First-principles data

Q: What does HSE06 ΔSCF on r²SCAN+rVV10 geometries give for a surface Si atom (bonded to 3 N, and to N of the adsorbate; 0.2 Å below the adsorbate-free surface's top heavy atom; one of 2 alike) beside reacted SiH2(NHtBu)2 (split into C8H19N2Si (on N and Si), H (on Si) and 2 × H (on N)) on bare β-Si3N4(0001) (coverage 0.67 per nm²) (remark: its lab check passed, but had no case like this; the surface is metastable, as it has a lower form; other products may be lower)?
A: The BE(Si 2p3/2) relative to E$_{vac}$ of the surface prior to adsorption (single-line experimental calibration) is 107.14 eV and the XPS chemical shift of Si 2p3/2 from the substrate component is 0.33 eV.

Q: What does r²SCAN ΔSCF on r²SCAN+rVV10 geometries give for a Si atom (in Cl3Si; bonded to 3 Cl, and to O of the surface) of the adsorbed product of the step O-H* + SiCl4 → O-SiCl3* + HCl on OH-terminated anatase TiO$_{2}$(001) (4.7 terminal OH nm⁻²) (coverage 0.78 per nm²) (remark: its lab check passed, but had no case like this; the real surface's full reconstruction is left out; the product may have lower forms)?
A: The BE(Si 2p3/2) relative to E$_{vac}$ of the surface prior to adsorption (single-line experimental calibration) is 108.75 eV.

Q: What does r²SCAN ΔSCF on r²SCAN+rVV10 geometries give for a surface Si atom (bonded to 2 Si, and to N and Co of the adsorbate; 1.5 Å below the adsorbate-free surface's top heavy atom) beside reacted Co(CO)3(NO) (turned into C3HCoNO4 (with H from the slab, on Si)) on Si(100)-(2×1) with every dimer capped by one OH and one H, the OH groups aligned on one side of the row (coverage 0.85 per nm²) (remark: its lab check passed, but had no case like this; the surface is metastable, as it has a lower form; other products may be lower)?
A: The BE(Si 2p3/2) relative to E$_{vac}$ of the surface prior to adsorption (single-line experimental calibration) is 104.47 eV, the XPS chemical shift of Si 2p3/2 from the substrate component is 0.90 eV, the initial-state contribution to the substrate-referenced silicon 2p3/2 binding-energy shift is 0.66 eV and the final-state contribution to the Si 2p3/2 core-level shift relative to the substrate peak is 0.24 eV.

Q: What does RPBE ΔSCF on r²SCAN+rVV10 geometries give for a surface Si atom (bonded to 4 Ni and Si, and to C of the adsorbate; 0.2 Å above the adsorbate-free surface's top heavy atom; one of 2 alike) beside intact adsorbed dicobalt hexacarbonyl tert-butylacetylene on bare NiSi(010), in the setting Pnma, whose b is the shortest axis (coverage 0.44 per nm²) (remark: its lab check passed, but had no case like this; the thin slab distorts; the surface is metastable, as it has a lower form; partly dissociated, with a bond stretched by over 18%; a bond of the surface opens)?
A: The binding energy of the Si 2p3/2 photoemission line (zero at the Fermi level, calibrated using one measured line) is 99.47 eV and the XPS chemical shift of Si 2p3/2 from the substrate component is -0.21 eV.

Q: What does r²SCAN ΔSCF on r²SCAN+rVV10 geometries give for a surface Si atom (bonded to 3 Co and Si, and to N of the adsorbate; 0.1 Å above the adsorbate-free surface's top heavy atom) beside intact adsorbed Al(NMe2)3 on bare CoSi2(111), ending in a Si-Co-Si trilayer (coverage 0.91 per nm²) (remark: its lab check passed, but had no case like this)?
A: The binding energy of the Si 2p3/2 photoemission line (zero at the Fermi level, calibrated using one measured line) is 99.47 eV, the XPS chemical shift of Si 2p3/2 from the substrate component is 0.08 eV, the initial-state contribution to the substrate-referenced silicon 2p3/2 binding-energy shift is 0.09 eV and the final-state contribution to the Si 2p3/2 core-level shift relative to the substrate peak is -0.01 eV.